When O_i near the a-Al2O3/a-InGa3Zn2O8 interface (4.4 Å from interface 1 on the a-InGa3Zn2O8 side, q = +2: 1 In + 2 O neighbours, q = -2: 1 Ga + 1 In + 1 Zn neighbours) is calculated with HSE (remark: one site in one model; the defect moves or rebonds away from this site; its depth differs with its charge), the total spin magnetisation in charge state -2 is 0.00 Bohr magnetons, the length of the shortest bond formed by the O atom, with Ga, charge state -2 is 1.853 Å and the IAO atomic charge of O for the defect in charge state -2 is -0.96 e.
When the etch step (*Ge)2(*GeH)GeBr + HBr(g) → (*Ge)2GeBr2 + *GeH2 (HBr breaking the Ge-Ge dimer bond) on (2×1) Ge(100) with one hydrogen atom chemisorbed on each atom of the surface dimers (supercell cross-section 1.28 nm²) is calculated with r2SCAN+rVV10, the new Ge-Br bond length in the product is 2.38 Å and the new Ge-H bond length in the product is 1.55 Å.
We ran r2SCAN+rVV10 on the reaction Mn* + 2 Cl* + 2 CNCH3(g) → Mn vacancy + MnCl2(CNCH3)2(g) at a top Mn atom (originally bonded to 5 Cl) on MnCl2(10-14) (1.58 nm^2 surface supercell) (remark: not checked against measurements) and found that its overall reaction energy per removed atom is 0.92 eV.
When cerium at the niobium position (Ce_Nb) in B-niobia is calculated with DD-RSH-CAM (remark: less sure for a partly filled d or f shell; not checked against measurements), the transition level ε(3+/−) measured from the VBM is 1.82 eV, the transition level ε(3+/−) measured down from the CBM is 3.00 eV, the transition level ε(−/2−) measured from the VBM is 4.03 eV and the transition level ε(−/2−) measured down from the CBM is 0.78 eV.
We ran binary-encounter-Bethe (BEB) theory on G0W0 levels//ωB97X-D3(BJ) on gaseous GeH3(tBu) (name: (tert-butyl)germane) (remark: not checked against measurements) and found that its electron-impact TICS at 70 eV is 16.6 Å², its electron-impact TICS at 100 eV is 15.8 Å², its electron-impact TICS at 200 eV is 12.2 Å², its electron-impact TICS at 500 eV is 6.95 Å² and its electron-impact TICS at 1000 eV is 4.16 Å².
We ran r²SCAN on interstitial iron diffusion in tungsten monocarbide (P-6m2, hexagonal) and found that its Bader charge on Fe at the saddle point is -0.11 e, its Fe magnetic moment at the saddle point is 1.19 Bohr magnetons, its saddle-point relaxation volume is 12.9 Å^3, its minimum Fe-C distance at the transition state is 1.86 Å and its minimum Fe-W distance at the transition state is 2.28 Å.
We ran rev-vdW-DF2 on the reaction Ru(C6H6)(chd)* → Ru(cyclo[CCHCHCHCHCH])(chd)* + H* on Al-terminated RuAl(100) precovered with 14.9 Al per nm² (1.61 nm² cell, chd: 1,3-cyclohexadiene) (remark: this method missed its lab check on clean surfaces' barriers; the layer is metastable) and found that its barrier height from the adsorbed reactant to the transition state is 1.05 eV and its ETS relative to the gas-phase reactant is 0.22 eV.
We ran r²SCAN on an In atom (bonded to 6 O; 2.75 Å from the defect) at interstitial H (charge +1; as a hydroxyl; nearest metals In at 2.6 Å, In at 2.6 Å, In at 2.8 Å, Ga at 2.8 Å and Ga at 3.0 Å) in amorphous In-Ga-O with In:Ga = 2:1 (remark: not checked against measurements; a learned potential made the glass; without the cell's charged background, about 0.2 eV higher per unit of positive charge; with the core hole its sign may differ) and found that its initial-state In 1s core-level binding energy shift relative to the In average in the defect-free film is -0.12 eV and its In 1s binding energy shift without final-state effects, relative to the same atom in the absence of the defect is 0.09 eV.
We ran transition-state theory on RPBE//r2SCAN+rVV10 on the etch step *Ga + *PH2 + HCl(g) → *Ga-Cl + PH3(g) (HCl turning PH2 into PH3; once the site has reacted with 2 HCl) on clean GaP(110) surface (1.25 nm^2 surface supercell) (remark: not checked against measurements; a lower path may exist; the saddle may be that of another motion; this method's largest rise lies between other states) and found that its common logarithm of the reaction frequency per free site in s⁻¹ at 25 °C, gas supplied at 1 Torr is -8.8, its common logarithm of the reaction frequency per free site in s⁻¹ at 250 °C, gas supplied at 1 Torr is -3.8 and its common logarithm of the reaction frequency per free site in s⁻¹ at 600 °C, gas supplied at 1 Torr is -1.0.
When a (V_O + 2H) defect near the interface of SiO2 with the GaN(1-100) substrate (0.7 angstroms inside the SiO2 (amorphous) from interface 1) is calculated with r²SCAN (remark: one site in one model; includes a wider rearrangement of the stack; the same calculation in HSE06 missed its lab check), the Fermi level position above the GaN VBM where the stable charge state changes between +2 and 0 is 1.79 eV.
When the reaction Mg* + 2 F* + 2 Htfac(g) → Mg vacancy + Mg(tfac)2(g) + 2 HF(g) (tfac = trifluoroacetylacetonate) at a top Mg atom (originally bonded to 5 F) on MgF2(110) (1.58 nm² cell) is calculated with RPBE//r2SCAN+rVV10 (remark: r2SCAN+rVV10 missed its lab check on which materials etch), the overall reaction energy per removed atom is 3.08 eV.
We ran GGA-PBEsol on a freestanding 0.79 nm (0001) film of cobalt metal (P6_3/mmc, hexagonal) (4 atomic planes, ordered array of 9.6 N adatoms per nm² on the upper surface, at 300 K, current flow in the [1-100] direction) (remark: not checked against measurements; a lower magnetic state may have been missed) and found that its G_ball/W (ΔEF = -0.2 eV) is 11.1 G₀/nm, its G_ball/W (ΔEF = -0.1 eV) is 11.2 G₀/nm, its G_ball/W (ΔEF = +0.1 eV) is 10.9 G₀/nm and its G_ball/W (ΔEF = +0.2 eV) is 11.3 G₀/nm.
We ran harmonic transition-state theory on r2SCAN+rVV10//rev-vdW-DF2 on CH3OH* → CH3O* + H* on Ir(111) at a MeCp precoverage of 1.9 nm⁻² (cell cross-section 1.61 nm^2) (remark: the same calculation in rev-vdW-DF2 missed its lab check on clean surfaces' barriers; any barrier to entering the layer is left out) and found that its log10 of the unblocked reaction probability per gas-surface encounter at 300 °C (no blocking by the layer) is -2.4.
We ran RPBE on Cl diffusion along the coincidence interface of Cu(111) with N-terminated wurtzite AlN(000-1) (13:9 coincidence cell, rotation angle 13.9°, AlN strained by -2.2% and -2.2%) (remark: the same calculation in r2SCAN missed its lab check; an idealized interface; the cell's two interfaces act on each other across the thin layer) and found that its Cl_Cu–V_Cu pair migration barrier along [-101] is 1.24 eV, its Cl_Cu–V_Cu pair migration barrier along [1-21] is 1.24 eV, its migration activation energy Em of interstitial(cy) Cl parallel to [-101] is 0.61 eV and its migration activation energy Em of interstitial(cy) Cl parallel to [1-21] is 0.61 eV.
We ran HSE on near-interface H interstitial in the o-Hf0.5Zr0.5O2(100)/a-Al2O3 stack (1.4 Å into the orthorhombic Hf0.5Zr0.5O2 from interface 1, bonded to 1 O + 1 Zr at charge +1, bonded to 2 Hf + 1 Zr at charge -2) (remark: one site in one model; the H stays a proton, with its electrons on the stack's own atoms; this method missed its lab check) and found that its isotropic 91Zr hyperfine parameter at the most spin-polarized atom in charge state 0 is 47.1 MHz.
We ran PBEsol on rescaled r2SCAN geometries on a freestanding 0.83 nm (101) film of zirconium trialuminide (I4/mmm, tetragonal) (D0_23, 17 layers, both faces aluminum-terminated, cutting plane 0.49 Å above the next aluminum layer) (remark: this method missed its lab check on elements' work functions) and found that its WF is 4.62 eV.
When a Zn atom (neighbours O at 1.89, 2.04, 2.07, 2.11 and 2.37 Å; nearest metal Zn at 2.93 Å; 2.5 Å from the defect) at interstitial H (charge +1; as a hydroxyl; nearest metals In at 2.5 Å, Zn at 2.5 Å, Zn at 2.5 Å, Ga at 2.8 Å and Zn at 3.1 Å) in amorphous InGaZnO4 is calculated with HSE06 on r2SCAN geometries (remark: such values missed their lab check; a learned potential made the glass), the C_Q(⁶⁷Zn) is -18.2 MHz and the EFG asymmetry parameter η is 0.15.
When niobium at the hafnium position paired with an oxygen vacancy defect (Nb_Hf–Vac_O) in monoclinic hafnium dioxide (charge 0, spin 1/2, on the O site with 4 Hf at a mean 2.20 Å, about C1 symmetry, nucleus: Hf with 7 O at 2.04 to 2.24 Å, 3.4 Å from the atom with the most spin) is calculated with PBEsol on HSE06 geometries (remark: hardly checked against measurements for such a metal; the isotropic part lacks core polarization), the isotropic component of the ¹⁷⁷Hf hyperfine tensor is 16.4 MHz and the axial part (A∥ − A_iso)/2 of the ¹⁷⁷Hf hyperfine tensor is 0.35 MHz.
When an arsenic-on-gallium antisite defect paired with magnesium at the gallium position (As_Ga–Mg_Ga) in zincblende gallium monoarsenide (charge +1, atom: Mg with 4 As at 2.52 to 2.59 Å, part of the defect) is calculated with r2SCAN ΔSCF (remark: such values missed their lab check, which had only other elements; one k-point can split like atoms by about 0.3 eV; the frozen core may make Mg's shifts 10 to 20% too large), the ΔEB(Mg 2p) relative to Mg_Ga (q = -1) is 0.54 eV, the Mg 2p initial-state CLS vs. Mg_Ga (q = -1) is 0.54 eV and the final-state contribution to the Mg 2p core-level shift relative to Mg on the Ga site in charge state -1 is 0.00 eV.
We ran binary-encounter-Bethe (BEB) theory on G0W0 levels//ωB97X-D3(BJ) on gaseous SbH2Cl (name: chlorodihydridoantimony) (remark: not checked against measurements) and found that its electron-impact TICS at 100 eV is 8.41 Å², its electron-impact TICS at 200 eV is 6.19 Å², its electron-impact TICS at 500 eV is 3.42 Å² and its electron-impact TICS at 1000 eV is 2.02 Å².
We ran r²SCAN on nitrogen at the oxygen position paired with an oxygen vacancy defect (N_O–Vac_O) in zircon-type ZrSiO4 (charge -1, atom: N with 1 Si at 1.67 Å and 2 Zr at 2.04 to 2.12 Å, part of the defect) and found that its N Bader charge q (ground state) is -1.89 e.
We ran r2SCAN+rVV10 on calcium-doped HfO2, antipolar orthorhombic phase (Pbca), 6.25% of cation sites doped, 3.12% of oxygen sites vacant as compensation (on a (001) polar-phase template at -2% epitaxial strain, in its own energetically favored orientation, one Hf30Ca2O62 quasirandom configuration) and found that its volume per cation site is 33.18 Å^3 and its half the trace of the in-plane stress tensor (tensile positive) is -0.4 GPa.
When iron at the carbon position (Fe_C) in 3C-carborundum (net charge +3, 3 unpaired e⁻, Fe relaxes off-site to a V-Fe_i-like complex, 1E20 defects/cc, no scattering by free electrons or holes) is calculated with PBEsol (partly with r2SCAN force constants) + T-matrix and Boltzmann transport (remark: the same calculation in r2SCAN missed its lab check on dopants that give free carriers; the defect's scattering is probably a little low; leaves out scattering by the defect's spin or reorientation; from a small supercell, whose images affect the defect strongly), the defect contribution to the mean phonon scattering rate at 2 THz is 0.97 ns⁻¹, the defect contribution to the mean phonon scattering rate at 3 THz is 9.9 ns⁻¹, the defect contribution to the mean phonon scattering rate at 4 THz is 200 ns⁻¹, the defect contribution to the mean phonon scattering rate at 6 THz is 200 ns⁻¹, the defect contribution to the mean phonon scattering rate at 8 THz is 210 ns⁻¹ and the defect contribution to the mean phonon scattering rate at 12 THz is 180 ns⁻¹.
We ran dielectric-dependent r2SCAN hybrid on r2SCAN geometries on Ta_Si at the 90° Shockley partial in elemental silicon (Fd-3m, cubic) (Burgers vector 1/6⟨112⟩, line along ⟨110⟩, glide plane (111), core structure: glide set, with the double-period reconstruction, one defect per 15.4 Å of line) (remark: the same calculation in r2SCAN missed its lab check) and found that its binding energy to the dislocation in charge state 0 (positive = attractive) is 1.36 eV.